First-principles data

AM05 gives Heusler Rh2MnGe a spin moment per Rh atom of 0.00 μ_B and a spin moment per Mn atom of 3.41 μ_B.
PBE+D3 gives full-Heusler Rh2MnSn a spin moment per Rh atom of 0.00 μ_B and a spin moment per Mn atom of 3.69 μ_B.